Computed values

crystal	space group	theory	result
Y3Te4	C2/m	r²SCAN+rVV10	mean atomic volume 32.4 A^3/atom
Na4TlRh3O8	R-3m	r2SCAN meta-GGA	ΔE(VB1–VB2) 0.15 eV
Ag7Se	Fm-3m	r2SCAN meta-GGA	Ag 4d PDOS per atom integrated over occupied states 9.9; occupied Ag 4d band center relative to the Fermi level -4.73 eV; Se 4p PDOS per atom integrated over occupied states 4.6; occupied Se 4p band center relative to the Fermi level -4.12 eV
MgV3(SO4)6	P1	r²SCAN+U	mean atomic volume 12.8 A^3/atom